Computed values

We ran transition-state theory on ωB97M-V//r2SCAN+rVV10 on the reaction N-H* + Ru(tmm)(CO)3 → N-Ru(CO)3(tmm·H)* (Ru(tmm)(CO)3 = tricarbonyl(trimethylenemethane)ruthenium) on aminated monoclinic HfO2(001), with 3.8 bridging NH2 and 3.8 bridging OH per nm² (1.06 nm² cell, gas at 10 Pa) (remark: r2SCAN+rVV10 missed its lab check on sticking probabilities; a lower, reacted state exists; the slab has a lower form; with estimated vibrations) and found that its log10 of the rate constant of the reaction from the adsorbed state in s⁻¹ (250 °C) is -3.2.
When the reaction O-[C10H23Si]* + MoO2Cl2 → O-MoOCl2(O[C10H23Si])* at a full inhibitor layer of (dimethylamino)dimethyl(octyl)silane (bound by SiMe2(nOct)(NMe2) + H* → SiC10H23* + C2H7N; 2.8 per nm²), less one molecule per cell, on a-SiO₂ with a surface OH coverage of 4.1 per nm² (1.45 nm² cell, gas at 10 Pa) is calculated with transition-state theory on HSE06-D3(BJ)//r2SCAN+rVV10 (remark: not checked against measurements; one patch of a glass that a learned potential made; the reference layer relaxed to a lower form; the slab has a lower form; with estimated vibrations), the log10 of the rate constant of the reaction from the adsorbed state in s⁻¹ (400 °C) is -1.4.
When the reaction N-H* + Ru(EtCp)2 → N-Ru(EtCp)* + EtCpH (Ru(EtCp)2 = bis(ethylcyclopentadienyl)ruthenium) at a full inhibitor layer of 1,2-ethanedithiol (bound by ethanedithiol + NH2* → C2H5S2* + NH3; 3.4 per nm²) on amorphous Si₃N₄ with 4.3×10¹⁴ cm⁻² NH₂ and 4.3×10¹⁴ cm⁻² NH (1.16 nm² cell, gas at 10 Pa) is calculated with transition-state theory on ωB97M-V//r2SCAN+rVV10 (remark: not checked against measurements; an unconfirmed saddle; crowded by its periodic images; its edge-sharing tetrahedra may be unusually reactive; one patch of a glass that a learned potential made; the reference layer relaxed to a lower form; the slab has a lower form; with estimated vibrations), the log10 of the rate constant of the reaction from the adsorbed state in s⁻¹ (250 °C) is -24.1.
When the reaction Al(iBu)3 → C12H26Al* + H* (by C-H scission; Al(iBu)3 = triisobutylaluminium) at a full inhibitor layer of aniline (bound by aniline → C6H6N* + ½ H2; 2.7 per nm²) on bare W(110) slab (1.48 nm² cell, gas at 10 Pa) is calculated with transition-state theory on optB88-vdW//r2SCAN+rVV10 (remark: not checked against measurements; with estimated vibrations), the log10 of the rate constant of the reaction from the adsorbed state in s⁻¹ (250 °C) is -4.7.
When the reaction CCTBA → C12H9Co2O6* + H* (by C-H scission; CCTBA = dicobalt hexacarbonyl tert-butylacetylene) at a full inhibitor layer of butanethiol (bound by BuSH → C4H9S* + ½ H2; 5.7 per nm²) on bare Ru(0001) slab (1.57 nm² cell, gas at 10 Pa) is calculated with transition-state theory on r2SCAN+rVV10 (remark: not checked against measurements; a surface atom is drawn up, over an unknown barrier; from a constrained structure, not a true saddle; with estimated vibrations), the log10 of the rate constant of the reaction from the adsorbed state in s⁻¹ (250 °C) is -49.3.
When the reaction [CH3O]* + Mo(CO)6 → [CH3O]Mo(CO)5* + CO at a full inhibitor layer of trimethoxy(phenyl)silane (bound by SiPh(OMe)3 → SiC8H11O2* + CH3O*; 1.1 per nm²) on bare (100) face of TiN (1.78 nm² cell, gas at 10 Pa) is calculated with transition-state theory on optB88-vdW//r2SCAN+rVV10 (remark: not checked against measurements; an unconfirmed saddle; with estimated vibrations), the log10 of the rate constant of the reaction from the adsorbed state in s⁻¹ (250 °C) is -3.2.
We ran transition-state theory on optB88-vdW//r2SCAN+rVV10 on the reaction [C5H5N]* + Ru(tmm)(CO)3 → [C5H5N]Ru(tmm)(CO)2* + CO (Ru(tmm)(CO)3 = tricarbonyl(trimethylenemethane)ruthenium) at a full inhibitor layer of pyridine (bound by pyridine → C5H4N* + H*; 2.0 per nm²) on a-MoO₃ surface (4.1 OH nm⁻²) representing the native oxide of molybdenum (1.46 nm² cell, gas at 10 Pa) (remark: not checked against measurements; a structure isn't fully relaxed; from a constrained structure, not a true saddle; one patch of a glass that a learned potential made; with estimated vibrations) and found that its log10 of the rate constant of the reaction from the adsorbed state in s⁻¹ (250 °C) is -8.9.
We ran transition-state theory on optB88-vdW//r2SCAN+rVV10 on the reaction [C4H9O3P]H* + Ru(EtCp)2 → [C4H9O3P]Ru(EtCp)* + EtCpH (Ru(EtCp)2 = bis(ethylcyclopentadienyl)ruthenium) at a full inhibitor layer of butylphosphonic acid (bound by BuPO3H2 → PC4H10O3* + ½ H2; 5.4 per nm²), less one molecule per cell, on bare Co(0001) slab (1.47 nm² cell, gas at 10 Pa) (remark: not checked against measurements; from a constrained structure, not a true saddle; with estimated vibrations) and found that its log10 of the rate constant of the reaction from the adsorbed state in s⁻¹ (250 °C) is -26.1.
We ran transition-state theory on optB88-vdW//r2SCAN+rVV10 on the reaction [C4H9S]* + Hf(NMe2)4 → NMe2* + [C4H9S]Hf(NMe2)3 (Hf(NMe2)4 = tetrakis(dimethylamido)hafnium) at a full inhibitor layer of butanethiol (bound by BuSH → C4H9S* + ½ H2; 5.9 per nm²), less one molecule per cell, on bare Cu(100) slab (1.01 nm² cell, gas at 10 Pa) (remark: not checked against measurements; a surface atom is drawn up, over an unknown barrier; an inhibitor lifts off the surface, over an unknown barrier; from a constrained structure, not a true saddle; the reference layer relaxed to a lower form; with estimated vibrations) and found that its log10 of the rate constant of the reaction from the adsorbed state in s⁻¹ (250 °C) is -12.7.